Simulation summary

At the DFT (r2SCAN) level, HfRuCuSi₂ [No. 119] (+2.25% biaxial strain in the (001) plane) shows a volume per atom of 15 Å3/atom.

According to DFT-LDA, defect stannite zinc gallium sulfide has a volume per atom of 20 Å3/atom.

According to AM05, MgScZr₂C [No. 123] has a volume per atom of 19 Å3/atom.

According to DFT (r2SCAN), CsRb₂MgBr₅ [No. 71] (+0.75% biaxial strain in the (100) plane) has a volume per atom of 38 Å3/atom.

At the rVV10 level, Mo₃SSe₂Te₃ [No. 156] shows a volume per atom of 23 Å3/atom.

At the DFT (PBEsol) level, SrLaAuSTe2 [Cmcm] (+0.8% biaxial strain in the (001) plane) shows a volume per atom of 28 Å3/atom.

According to BEEF-vdW, La2LuNi2 [Cmmm] has a volume per atom of 25 Å3/atom.

At the DFT (r2SCAN) level, half-Heusler TiPtGe [F-43m] (-3% biaxial strain in the (110) plane) shows a volume per atom of 17 Å3/atom.